Simulation summary

| formula | symmetry | case | functional | result |
|---|---|---|---|---|
| Au₄CdPd₇ | P1̄ | - | r2SCAN | mean atomic volume 16 Å³ per atom |
| Be₂Co₃Lu | P6/mmm | (112̄0) slab | PBEsol | surface energy per unit area 2.5 J/m² |
| BaGa₄O₇ | C2/c | - | r2SCAN | formation energy from the elements -2.3 eV/atom |
| Au₂BaGeSe₄ | I222 | - | r2SCAN+rVV10 | mean atomic volume 28 Å³ per atom |
| CuSn₂ | Fm3̄m | - | the bands' velocities (r2SCAN, with PBEsol's spin-orbit correction) | plasma frequency (r2SCAN, with any SOC correction) 8.59 eV |
| Bi₂ILaO₄ | P4/mmm | - | HSE06 | formation energy from the elements -1.9 eV/atom |
| Al₂Cu₃Pd₄ | P3̄m1 | (123̄3) slab | r2SCAN | surface energy per unit area 1.8 J/m² |
| Mg3VO4 | I4/mmm | (001) surface | r2SCAN+U | surface energy per unit area 1.2 J/m² |
| FeSi-type RuSi | - | temperature: 300 | Boltzmann equation in PET-MAD, on a structure that the potential relaxed and DFT didn't | relative weight of the Wigner coherence term in κ_lat at 300 K (BTE with an ML interatomic potential) 1.75 %; Γ_4ph/Γ_total of heat-carrying modes (300 K, BTE, ML potential) 10.0 %; phonon mean free path at 50% cumulative lattice thermal conductivity at 300 K (BTE, machine-learning potential) 30.0 nm; BTE-calculated a-axis lattice thermal conductivity κL at T = 300 K using a machine learning potential (MLP) 8.34 W/mK; κL along b at 300 K (BTE, MLIP) 8.34 W/mK; lattice thermal conductivity along [001] at 300 K obtained by solving the BTE with MLIP force constants 8.34 W/mK |
| Ba₄F₆O | P4₂/nmc | - | DD-RSH-CAM with spin-orbit coupling | calculated bandgap energy 7.6 eV |
| C₃Hf₄N | R3̄m | - | the Boltzmann equation for a metal (r2SCAN, scaled by Ziman's formula, with PBEsol's spin-orbit correction) | r2SCAN Ziman electron-phonon resistivity at 77 K, SOC-corrected where applicable 1.19 μΩ·cm |
| marcasite-type NiSb₂ | - | - | derived from Eliashberg theory (on r2SCAN's linear response, with PBEsol's spin-orbit correction) | clean-limit depairing current density 0.00 MA/cm² |